First-principles data

Task: estimate the rev-vdW-DF2 result for one Rh atom on a free-standing pristine NbS2 monolayer with the trigonal prismatic 1H structure (at its most stable site).
Answer: Hirshfeld moment of Rh 0.00 μB and net spin moment 0 μB